Pb₂GeTe₂Se [C2/c] by HSE06 (remark: doubtful: it includes the strain energy of another functional's geometry) → mixing energy relative to Pb₂GeTe₃ and Pb₂GeSe₃ in the Immm structure 5.446 meV per atom
Pb₂GeTeSe₂ [C2/m] by OFR2 → mixing energy relative to Pb₂GeTe₃ and Pb₂GeSe₃ in the Immm structure 4.139 meV per atom